Calculated properties

| Crystal | System | Functional | Remark | Result |
|---|---|---|---|---|
| oxygen vacancy (V_O) in the vicinity of the HfSiO4/Si(001) interface | 7.4 Å into the amorphous HfSiO4 from interface 2, the lower (001) face of Si against HfSiO4, at a site bonded to 1 Hf + 1 Si | DFT-HSE06 | one site in one model; a metastable level; not converged with the cell's size; a lower structure may be missing; this method missed its lab check | thermodynamic charge-state transition energy (+2/+1) from the top of the silicon valence band 0.54 eV; CTL (+2/+1) depth below the Si CBM 0.59 eV; E_t − E_v (+2/+1), a-HfSiO4 3.68 eV; depth of the (+2/+1) defect level below the conduction band edge of amorphous HfSiO4 2.22 eV |
| a Si vacancy with added 2 H near the interface of HfO2 on Si(001) | 3.1 Å into the Si from interface 1, the upper (001) face of Si against HfO2 | TASK | one site in one model; one charge is only metastable; the same calculation in HSE06 missed its lab check | thermodynamic charge-state transition energy (+1/0) from the top of the silicon valence band -0.32 eV; thermodynamic charge-state transition energy (-1/-2) from the top of the silicon valence band 1.44 eV |
| a Si vacancy near the interface of Si2N2O on Si(001) | 7.8 Å into the Si from interface 1, at a site bonded to 4 Si | DFT-r2SCAN | one site in one model; one charge is only metastable; a nearby site is lower; a lower state of another sort isn't counted; the same calculation in HSE06 missed its lab check | thermodynamic charge-state transition energy (+2/+1) from the top of the silicon valence band -0.25 eV; thermodynamic charge-state transition energy (+1/0) from the top of the silicon valence band -0.09 eV; thermodynamic charge-state transition energy (-1/-2) from the top of the silicon valence band 0.78 eV |
| oxygen vacancy (V_O) in the vicinity of the SiO2/Si(111) interface | 2.2 Å into the amorphous SiO2 from interface 2, at a site bonded to 2 Si | DFT-r2SCAN | one site in one model; one charge is only metastable; the carrier is trapped on other atoms nearby; its rebonding leaves an atom further out short of a bond; the same calculation in HSE06 missed its lab check | thermodynamic charge-state transition energy (+2/+1) from the top of the silicon valence band -0.08 eV; thermodynamic charge-state transition energy (+1/0) from the top of the silicon valence band -0.97 eV |